Cs<sub>3</sub>Mg<sub>2</sub>PaS<sub>6</sub> (C2/m) / r2SCAN+rVV10 / nearest neighbours (Pa–S) 2.66 Å / nearest neighbours (Mg–S) 2.67 Å / nearest neighbours (Cs–S) 3.42 Å
CaCrOTe<sub>2</sub> (C2/m) / DFT-r2SCAN / nearest neighbours (Cr–O) 1.94 Å / nearest neighbours (Ca–O) 2.27 Å / nearest neighbours (Cr–Te) 2.70 Å
RbNa2UCl6 (R3) / r2SCAN+U / nearest neighbours (Na–Cl) 2.75 Å / nearest neighbours (U–Cl) 2.78 Å / nearest neighbours (Rb–Cl) 3.19 Å
SrRuSi (P4/nmm) / DFT-r2SCAN / nearest neighbours (Ru–Si) 2.37 Å / nearest neighbours (Sr–Ru) 3.25 Å
Ra<sub>2</sub>LaAg<sub>5</sub>S<sub>6</sub> (C2/m) / r2SCAN+rVV10 / nearest neighbours (Ag–S) 2.41 Å / nearest neighbours (La–S) 2.88 Å / nearest neighbours (Ra–S) 3.26 Å
Na2TbTmSe4 (P2/m) / r2SCAN+rVV10 / nearest neighbours (Tm–Se) 2.83 Å / nearest neighbours (Tb–Se) 2.86 Å / nearest neighbours (Na–Se) 2.98 Å
ZrNiCuSi<sub>2</sub> (I-4m2) / DFT-r2SCAN / nearest neighbours (Cu–Si) 2.29 Å / nearest neighbours (Ni–Si) 2.29 Å / nearest neighbours (Zr–Si) 2.88 Å
CaPd<sub>7</sub>Bi<sub>2</sub> (I4/mmm) / DFT-r2SCAN / nearest neighbours (Pd–Bi) 2.74 Å / nearest neighbours (Ca–Pd) 2.86 Å
Co3TeI7 (P1) / r2SCAN+U+rVV10 / nearest neighbours (Co–I) 2.62 Å / nearest neighbours (Co–Te) 2.67 Å / nearest neighbours (Te–I) 2.73 Å
InIBr2 (P-1) / r2SCAN+rVV10 / nearest neighbours (In–Br) 2.71 Å / nearest neighbours (In–I) 2.89 Å
C<sub>14</sub>H<sub>10</sub>O<sub>2</sub>N<sub>2</sub>Cl<sub>2</sub> (P-1) / r2SCAN+rVV10 / nearest neighbours (H–O) 1.00 Å / nearest neighbours (C–H) 1.08 Å / nearest neighbours (C–N) 1.30 Å / nearest neighbours (C–O) 1.34 Å / nearest neighbours (C–C) 1.38 Å / nearest neighbours (C–Cl) 1.74 Å
RbLiBi2Se4 (Cmcm) / r2SCAN+rVV10 / nearest neighbours (Li–Se) 2.47 Å / nearest neighbours (Bi–Se) 2.91 Å / nearest neighbours (Rb–Se) 3.34 Å
NaNp<sub>2</sub>S<sub>3</sub> (Immm) / DFT-r2SCAN / nearest neighbours (Na–S) 2.84 Å / nearest neighbours (Np–S) 2.84 Å
TiNbGaC (P-6m2) / DFT-r2SCAN / nearest neighbours (Ti–C) 2.10 Å / nearest neighbours (Nb–C) 2.20 Å / nearest neighbours (Ti–Ga) 2.81 Å / nearest neighbours (Nb–Ga) 2.83 Å
CePaMoO<sub>6</sub> (P-31c) / r2SCAN+U / nearest neighbours (Mo–O) 2.12 Å / nearest neighbours (Pa–O) 2.18 Å / nearest neighbours (Ce–O) 2.30 Å
C<sub>14</sub>H<sub>12</sub>N<sub>2</sub>NiO<sub>4</sub> (P2<sub>1</sub>/c) / r2SCAN+rVV10 / nearest neighbours (H–O) 0.99 Å / nearest neighbours (H–C) 1.08 Å / nearest neighbours (N–C) 1.29 Å / nearest neighbours (C–O) 1.31 Å / nearest neighbours (C–C) 1.38 Å / nearest neighbours (Ni–O) 1.83 Å